First-principles data

single Y atom on free-standing ML 1T-TiS₂ with a top-bottom S vacancy pair at the shortest possible separation
functional: RPBE on r2SCAN+rVV10 geometries
remark: not checked against measurements; the empty opening is metastable; assumes that the spin changes freely
barrier to pass through the sheet from where it lands: 1.09 eV
barrier to pass through the sheet from its deepest site: 1.04 eV

NHN* → NH* + N* on Mo(111)
functional: r2SCAN+rVV10//rev-vdW-DF2
remark: not checked against measurements
reaction energy (each species adsorbed separately): -2.04 eV

W (110), bare, reaction Hf(OiPr)4 → Hf(OiPr)3* + OiPr* (Hf(OiPr)4 = tetraisopropoxohafnium) at a full inhibitor layer of butanethiol (bound by BuSH → C4H9* + S* + ½ H2; 2.7 per nm²), less one molecule per cell,, 10 Pa gas pressure, 1.48 nm² cell
functional: transition-state theory on optB88-vdW//r2SCAN+rVV10
remark: not checked against measurements; a higher saddle may lie on the way; an unconfirmed saddle; the inhibitors move aside, over an unknown barrier; with estimated vibrations
log10 of the rate constant of the reaction from the adsorbed state in s⁻¹ (250 °C): 4.9

amorphous InGaZnO_x (In/Ga/Zn molar ratio 5/1/3), In atom (bonded to 6 O; to 5 O without the defect; 2.52 Å from the defect) at interstitial H (charge +1; as a hydroxyl; nearest metals Zn at 2.4 Å, In at 2.5 Å, In at 2.8 Å, In at 3.0 Å and In at 3.1 Å)
functional: r2SCAN meta-GGA
remark: not checked against measurements; a learned potential made the glass; without the cell's charged background, about 0.2 eV higher per unit of positive charge; with the core hole its sign may differ
initial-state In 1s binding-energy shift (relative to its element's mean in the defect-free film): 0.14 eV
initial-state In 1s binding-energy shift (relative to the same atom without the defect): 0.04 eV

amorphous InGaZnO4 (cooled at 270 K/ps), Ga atom (bonded to 4 O; 3.66 Å from the defect) at an O vacancy (charge 0; the missing O was bonded to 1 In, 1 Ga and 2 Zn; nearest metals In at 1.6 Å, Zn at 1.8 Å, Ga at 2.3 Å, Zn at 2.8 Å and Ga at 3.4 Å)
functional: HSE06 on r2SCAN geometries
remark: such values missed their lab check; a learned potential made the glass
quadrupole coupling C_Q of ⁷¹Ga: 7.9 MHz

amorphous indium zinc oxide with an atomic In:Zn ratio of 1:5, In atom (bonded to 5 O; 2.80 Å from the defect) at interstitial H (charge -1; as a hydroxyl; nearest metals Zn at 2.3 Å, Zn at 2.4 Å, Zn at 2.4 Å, Zn at 2.5 Å and In at 2.8 Å)
functional: LAK on r2SCAN geometries
remark: such values missed their lab check, which had only other elements; a learned potential made the glass; it may ionize in a larger cell; metals trap two of the electrons, and in HSE06 such forms are almost never as stable as charge +1
quadrupole coupling C_Q of ¹¹⁵In: 107 MHz

splitting of RhH(PF₃)* into RhH* + PF₃* on the mixed aluminum/rhodium-terminated RhAl(110) surface
functional: rev-vdW-DF2
remark: this method missed its lab check; the barrier may be too low, as DFT didn't follow the whole path; an earlier saddle may be higher
activation barrier from the adsorbed reactant: 0.96 eV

Mo substituting for Si at the (211) twin boundary in C11b MoSi2, one antisite atom per 0.85 nm²
functional: RPBE
remark: not checked against measurements
Rice-Wang change in the work of separation per antisite atom (negative if embrittling) (antisite atom at its most stable site on either fracture surface): 0.26 eV

lutetium-doped wurtzite GaN (41.7% of cation sites), fully relaxed Ga₂₈Lu₂₀N₄₈ supercell, one special quasi-random structure
functional: r2SCAN+rVV10
effective coordination number of Ga: 3.9
mean bond length of Ga: 1.976 Å
effective coordination number of Lu: 4.0
mean bond length of Lu: 2.170 Å
effective coordination number of N: 3.7
mean bond length of N: 2.034 Å

layered hexagonal (held flat) GaN with Zn on 16.7% of the cation sites and Zr on 16.7% of the cation sites, stress-free, one quasi-random Ga32Zn8Zr8N48 cell
functional: DFT (PBEsol)
remark: not checked against measurements
energy relative to the wurtzite phase: 260.0 meV per formula unit

Pca2₁ Hf₀.₂₅Zr₀.₇₅O₂ with 3.12% Ge on the cation sites, fully relaxed Zr₂₄Hf₇GeO₆₄ supercell, one special quasi-random structure
functional: r2SCAN+rVV10
remark: not checked against measurements
mean optical permittivity: 4.96

α-GaN, nearest-neighbor Mg_Ga–V_Ga pair, charge -1, spin 3/2, about C1 symmetry, nucleus: Mg with 4 N at 2.01 to 2.06 Å, part of the defect, 2.01 Å from the atom with the most spin
functional: PBEsol on HSE06 geometries
quadrupole coupling eQVzz/h of ²⁵Mg: 4.63 MHz
net spin on the atom (in its Voronoi cell): 0.003 electrons

solid-state Mn(CO)₅I, molecular crystal, space group Cmcm, 2 formula units per primitive cell
functional: PBE0-D4//rev-vdW-DF2
remark: the same calculation in rev-vdW-DF2 missed its lab check on differences between like compounds; melting and decomposition are ignored; this method overstates metal-organics' vapor pressures, on average over tenfold
log10 of the vapor pressure in Pa (-50 °C): -3.0
log10 of the vapor pressure in Pa (0 °C): 0.4
log10 of the vapor pressure in Pa (25 °C): 1.6
log10 of the vapor pressure in Pa (50 °C): 2.7
sublimation temperature at a vapor pressure of 1 Torr: 309 K

Ca and Hf co-doped wurtzite Al₀.₇₅Sc₀.₂₅N (4.17% and 4.17% of cation sites, respectively), fully relaxed Al₃₂Sc₁₂Hf₂Ca₂N₄₈ supercell, one special quasi-random structure
functional: r2SCAN meta-GGA
static permittivity perpendicular to c (at fixed strain): 9.52
static permittivity along c (at fixed strain): 12.90

beta-Ga₂O₃ (space group C2/m, monoclinic), Li_Ga center, tetrahedral Ga position, defect charge -2, defect conc. 1E20/cm³, carrier–phonon scattering omitted, directional avg.
functional: HSE06 (partly with r2SCAN force constants) + T-matrix and Boltzmann transport
remark: the same calculation in r2SCAN missed its lab check on dopants that give free carriers; the change in the bonds probably reaches beyond the atoms calculated
lattice thermal conductivity at 300 K (with only the defect's mass change): 15.6 W/(m K)

amorphous SrTiO3, reaction Sr-O + H2O → Sr-OH + H-O of one molecule with one Sr-O bond, at one 2.59 Å bond picked as typical, with the attacked Sr bonded to 7 O, and the leaving O to 1 Ti and 3 Sr at angles of 106°, 110° and 118° to the bond
functional: PBE0-D3(BJ) on r2SCAN+rVV10 geometries
remark: a learned potential made the glass; the attacked bond doesn't fully break
theoretical gap of the cell at Γ (at the transition state): 5.38 eV
theoretical gap of the cell at Γ (in the product): 5.24 eV